Computed values

r2SCAN predicts that YScIn2N4 (Pm) (+3% biaxial strain in the (001) plane) (remark: doubtful) has an energy difference ΔE with respect to the unstrained lattice of 27.39 meV/atom.
MACE-MPA-0 (machine-learned potential) gives TaWCrC (P3m1) a volume per atom of 13 A^3/atom.
HSE06@PBE gives ordered Si₀.₈₇₅Ge₀.₁₂₅ (P4̄3m) (-2.4% biaxial strain in the (001) plane) a computed E_gap of 0.7 eV.
rev-vdW-DF2 predicts that TiPtS2Se2 (P3m1) has a ΔE_f of -0.8 eV per atom.